Computed values

[PET-OMat-S (machine-learned potential)] tetragonal Mg2Sc2Mn [I4/mmm]: shear modulus (Hill average) = 26.88 GPa, Young's modulus (Hill average) = 67.90 GPa, elastic constant C11 = 96.45 GPa, elastic constant C12 = 35.80 GPa, elastic constant C13 = 36.74 GPa, elastic constant C33 = 47.30 GPa
[DFT (PBEsol)] cubic Mg2AlNbO6 [Fm-3m]: mean electron mass = 0.31 electron masses
[HSE06+D3(BJ)] triclinic C5H4P2O3Te2 [P-1]: calculated smallest direct gap = 1.852 eV, hole mass (harmonic mean over directions) = 1.313 m_e
[DFT (LDA)] triclinic CoIrSb2O8 [P-1]: density of states within about 0.4 eV of the Fermi level = 0.501 states/eV per atom